12.5 cat.% Mo-doped tetragonal Hf0.5Zr0.5O2 (P42/nmc) with compensating vacancies on 6.25% of cation sites (zero stress, one Zr14Hf12Mo4O64 special quasirandom structure (SQS)) was studied in r2SCAN (remark: not checked against measurements; the tetragonal cell is distorted, and is tetragonal only on average), where its mean optical permittivity equals 5.04. Sc-doped, O-deficient tetragonal HfO2 (P42/nmc) with Sc on 12.5% of cation sites and compensating vacancies on 3.12% of O sites (polar-phase (001) in-plane lattice, ε∥ = +2%, this phase in its lowest-energy epitaxial orientation, single quasirandom Hf28Sc4O62 supercell) was studied in r2SCAN+rVV10 (remark: not checked against measurements; the tetragonal cell is distorted, and is tetragonal only on average), where its mean optical permittivity equals 4.56. Within PBEsol, ZrO2:Sb (18.8 cat%) in the monoclinic P21/c phase with compensating V_O on 4.69% of sites (zero stress, one Zr26Sb6O61 special quasirandom structure (SQS)) (remark: not checked against measurements) is found to have a mean optical permittivity of 5.64. Pca2₁ HfO2 with 3.12% Sr on cation sites, compensated by vacancies on 1.56% of O sites (zero stress, one Hf31SrO63 special quasirandom structure (SQS)) was studied in LDA (remark: not checked against measurements), where its mean optical permittivity equals 5.10. tetragonal (P42/nmc) ZrO2 with Mg on 3.12% of the cation sites and compensating vacancies on 1.56% of the O sites (clamped to the polar phase's (111) plane at +2% biaxial strain, in its own lowest orientation, one quasi-random Zr31MgO63 cell) was studied in r2SCAN+rVV10 (remark: not checked against measurements; the tetragonal cell is distorted, and is tetragonal only on average), where its mean optical permittivity equals 4.98. Within HSE06, tetragonal (P42/nmc) HfO2 with Zr on 25% of the cation sites (stress-free, one quasi-random Hf24Zr8O64 cell) (remark: not checked against measurements) is found to have a mean optical permittivity of 4.54. Within r2SCAN+rVV10, monoclinic (P21/c) Hf0.5Zr0.5O2 with Y on 3.12% and Sc on 3.12% of cation sites and compensating vacancies on 1.56% of O sites (zero stress, one Hf15Zr15YScO63 special quasirandom structure (SQS)) (remark: not checked against measurements) is found to have a mean optical permittivity of 4.68. monoclinic (P21/c) ZrO2 with Dy on 18.8% of the cation sites and compensating vacancies on 4.69% of the O sites (stress-free, one quasi-random Zr26Dy6O61 cell) was studied in HSE06 (remark: not checked against measurements), where its mean optical permittivity equals 4.31. Al,Gd-codoped polar orthorhombic (Pca2_1) ZrO2 with Al on 6.25% and Gd on 6.25% of the cation sites and compensating vacancies on 3.12% of the O sites (zero stress, one Zr28Al2Gd2O62 special quasirandom structure (SQS)) was studied in PBEsol (remark: not checked against measurements; a more distorted form of the stress-free polar phase is lower), where its mean optical permittivity equals 5.28. Y-doped, O-deficient tetragonal HfO2 (P42/nmc) with Y on 12.5% of cation sites and compensating vacancies on 3.12% of O sites (polar-phase (111) in-plane lattice, ε∥ = 0%, this phase in its lowest-energy epitaxial orientation, single quasirandom Hf28Y4O62 supercell) was studied in r2SCAN+rVV10 (remark: not checked against measurements; the tetragonal cell is distorted, and is tetragonal only on average), where its mean optical permittivity equals 4.63. HfO2:Sr (monoclinic P21/c, Sr = 6.25% of cations, compensating V_O = 3.12% of O sites, adjacent cation planes ⊥ polar-phase b filled sequentially with Sr) (no applied stress or strain, modeled with a Hf30Sr2O62 cell) was studied in r2SCAN (remark: not checked against measurements), where its mean optical permittivity equals 4.43. Within HSE06, Sm-doped, O-deficient tetragonal ZrO2 (P42/nmc) with Sm on 18.8% of cation sites and compensating vacancies on 4.69% of O sites (zero stress, one Zr26Sm6O61 special quasirandom structure (SQS)) (remark: not checked against measurements; the tetragonal cell is distorted, and is tetragonal only on average; the cell is held, and may deform if free; nearer to cubic than to tetragonal) is found to have a mean optical permittivity of 4.55. Within r2SCAN+rVV10, m-phase HfO2 (P21/c) containing aluminum at 3.12% and niobium at 3.12% of all cations (zero stress, one Hf30AlNbO64 special quasirandom structure (SQS)) (remark: not checked against measurements) is found to have a mean optical permittivity of 4.61. Within r2SCAN+rVV10, Fe-doped, O-deficient tetragonal Hf0.5Zr0.5O2 (P42/nmc) with Fe on 6.25% of cation sites and compensating vacancies on 1.56% of O sites (zero stress, one Hf15Zr15Fe2O63 special quasirandom structure (SQS)) (remark: not checked against measurements; the cell is held, and may deform if free) is found to have a mean optical permittivity of 4.98. Within HSE06, HfO2:La (18.8 cat%) in the monoclinic P21/c phase with compensating V_O on 4.69% of sites (zero stress, one Hf26La6O61 special quasirandom structure (SQS)) (remark: not checked against measurements) is found to have a mean optical permittivity of 4.16. Within PBEsol, Zn-doped, O-deficient tetragonal Hf0.5Zr0.5O2 (P42/nmc) with Zn on 3.12% of cation sites and compensating vacancies on 1.56% of O sites (polar-phase (111) in-plane lattice, ε∥ = 0%, this phase in its lowest-energy epitaxial orientation, single quasirandom Zr16Hf15ZnO63 supercell) (remark: not checked against measurements) is found to have a mean optical permittivity of 5.32.